Computed values

Crystal & Space group & Case & Functional & Remark & Result \\
\hline
ordered AlSb0.75As0.25 & P-43m & - & DFT-r2SCAN & - & orientationally averaged effective hole mass (harmonic average) 0.207 m_e; Voigt–Reuss–Hill shear modulus 34.89 GPa; modulus of elasticity (Hill average) 87.65 GPa; max. Γ phonon freq. (computed cell) 357.9 cm-1; mixing energy relative to AlAs and AlSb in the F-43m structure 27.52 meV per atom; VRH Poisson's ratio 0.256 \\
1T-SnSe2 & P-3m1 & - & r2SCAN+rVV10 & - & orientationally averaged effective hole mass (harmonic average) 0.859 m_e \\
Pt2PdCs2S4 & C2/m & - & DFT-PBEsol & doubtful & orientationally averaged effective hole mass (harmonic average) 2.246 m_e \\
La2OSeS & Pmn21 & - & DFT-PBEsol & - & orientationally averaged effective hole mass (harmonic average) 0.978 m_e; mixing energy relative to La2OS2 and La2OSe2 in the Pnma structure -5.368 meV per atom \\
Cs4LiAgV2O8 & Cm & - & DFT-PBEsol & doubtful & orientationally averaged effective hole mass (harmonic average) 7.001 m_e \\
B4N3P & Cm & - & DFT-PBEsol & - & orientationally averaged effective hole mass (harmonic average) 0.317 m_e \\
GaAlIn2O6 & Cm & - & DFT-PBE & doubtful & orientationally averaged effective hole mass (harmonic average) 3.572 m_e \\
Zr3CeO8 & Pm-3m & - & RPBE & - & orientationally averaged effective hole mass (harmonic average) 1.603 m_e \\
BiSbTe3 & R3m & isolated sheet, number of layers: 1 & PBEsol+D3(BJ) & - & orientationally averaged effective hole mass (harmonic average) 0.330 m_e \\
B8As3PSb4 & I-4m2 & - & DFT-PBEsol & - & orientationally averaged effective hole mass (harmonic average) 0.234 m_e; mixing energy relative to B2AsSb and B2PSb in the P-4m2 structure 2.925 meV per atom \\
ordered Sb2Se1.5S1.5 & Pmn2_1 & - & PBE+D3 & - & orientationally averaged effective hole mass (harmonic average) 1.363 m_e \\
Al2GaInO6 & R3 & - & DFT (LDA) & doubtful & orientationally averaged effective hole mass (harmonic average) 2.262 m_e \\